Calculated properties

| formula | space group | system | method | remark | result |
|---|---|---|---|---|---|
| adsorbate-free Ta(110) surface | - | ordered monolayer of the carboxylic acid C7HF5O2 (R-COOH → RCOO* + ½ H2, R = pentafluorophenyl), packing density 3.26 molecules/nm², 2 per supercell | rev-vdW-DF2 | this kind of calculation missed its lab check; such tilts were far too large; a carboxylate has bent over, and binds through its carbon too | average tail tilt angle from the surface normal 29.5 deg |
| gas-phase silylation MoO2(acac)2 + SiH2Cl2 → MoO2(SiHCl2)(acac) + Hacac | - | Hacac: acetylacetone (enol), acac: acetylacetonate | ωB97M-V//ωB97X-D3(BJ) | not checked against measurements | enthalpic barrier at 298 K from infinitely separated reactants along the singlet reaction path 191.8 kJ mol⁻¹ |
| HfO2 | Pca21 | N on O's site next to Si on Hf's site, charge 0, spin 1/2, on the O site with 3 Hf at a mean 2.10 Å, about C1 symmetry, nucleus: Si with 4 O at 1.69 to 1.97 Å and 1 N at 1.83 Å, part of the defect, 1.83 Å from the atom with the most spin | DD-PBE0 on HSE06 geometries | this charge is never the stable one; the electron may be partly the host's own; the isotropic part lacks core polarization | isotropic ²⁹Si hyperfine parameter A_iso 40.4 MHz; ²⁹Si dipolar hyperfine coupling T (A∥ = a_iso + 2T) 0.82 MHz |
| cobalt disilicide (CoSi2) | - | large monolayer-high island on the (111) surface, fluorite structure, unreconstructed, 0 K Wulff shape from the A step (close-packed, square microfacet), the B step (close-packed, triangular microfacet) and the open step along [11-2] | r²SCAN+rVV10 on rescaled PBEsol geometries | this method missed its lab check | island aspect ratio (maximum width/minimum width) 1.05; ratio of total A-step length to island perimeter, L_A/L_tot 11 %; total B-step length normalized to the island perimeter 49 %; relative contribution of open step edges parallel to [11-2] to the island's boundary length 41 % |
| Ta at the fcc Ir Σ9 (114)[1-10] symmetric tilt GB | - | 1.25 nm² per solute atom | RPBE | only its sign in r2SCAN was checked against measurements; the parted cell's thin grains changed as it relaxed | Δ(2γ_int) per solute atom in the Rice-Wang model, solute in the as-cleaved position (negative = embrittling) 0.71 eV |
| gas-phase dissociation Y(iPr)Cl2 → YCl2 + iPr | - | - | ωB97M-V//ωB97X-D3(BJ) | not checked against measurements | ΔE_diss(0 K) 2.66 eV |
| AlClI(ads) → AlCl(ads) + I(ads) on Al-terminated D023-ZrAl3(110) | - | - | rev-vdW-DF2 | this method puts whole depositions too far uphill | Δ_rE for separately adsorbed species 0.04 eV |
| reaction Sc(N(CH3)2)3* → Sc(N(CH3)2)2* + N(CH3)2* on Al/Sc-terminated Al3Sc(111) precovered with 3.4 CH3CH(CH2)CH3 per nm² | - | slab cell with a surface area of 2.03 nm² | optB88-vdW//rev-vdW-DF2 | the same calculation in rev-vdW-DF2 missed its lab check on clean surfaces' barriers; the saddle has no imaginary mode on a rigid slab; it binds differently on the clean surface | transition-state energy relative to that on the clean surface, both referenced to the gas phase 2.46 eV |